With PBEsol on HSE06 geometries, we obtain for the carbon-gallium pair (C(O)–Ga(In)) in bixbyite indium(III) oxide (charge +3, spin 1/2, on the In site with 6 O at a mean 2.19 Å, about C1 symmetry, nucleus: In with 5 O at 2.09 to 2.20 Å, with the most spin) (remark: probably depends on the cell's size; the isotropic part lacks core polarization) an isotropic hyperfine coupling constant a_iso for ¹¹⁵In of 502 MHz and a b(¹¹⁵In) (A∥ = a + 2b) of 5.62 MHz.

With PBEsol on HSE06 geometries, we obtain for indium-site tungsten in InGaZnO4 (IGZO) in P2/m (Ga and Zn ordered in rows, charge +2, spin 1/2, on the In site with 6 O at a mean 2.19 Å, about Ci symmetry, nucleus: In with 6 O at 2.13 to 2.29 Å, 3.35 Å from the atom with the most spin, mean of 2 alike) (remark: sensitive to the k-mesh; the isotropic part lacks core polarization) an isotropic hyperfine coupling constant a_iso for ¹¹⁵In of 690 MHz and a b(¹¹⁵In) (A∥ = a + 2b) of 5.59 MHz.